MgGeN2 (space group I-42d, tetragonal) by r2SCAN meta-GGA -> D_calc 4.43 g/cm3, energy relative to competing phases 27 meV per atom, energy of cohesion 4.50 eV per atom [observed: MgGeN2 (Pna21): density = 4.41 g/cm³ (X-ray density, X-ray powder diffraction)]
chalcopyrite NaPN2 (space group I-42d, tetragonal) by r2SCAN meta-GGA -> D_calc 3.17 g/cm3, energy relative to competing phases -210 meV per atom, energy of cohesion 4.31 eV per atom
LuOs2Si2 (space group I4/mmm, tetragonal) by r2SCAN meta-GGA -> D_calc 12.48 g/cm3, energy relative to competing phases -93 meV per atom, energy of cohesion 6.72 eV per atom, D(EF) 0.53 per eV per atom
Cr2SnSeO8 (space group Cmmm, orthorhombic) by r2SCAN+U -> D_calc 5.79 g/cm3, energy relative to competing phases 101 meV per atom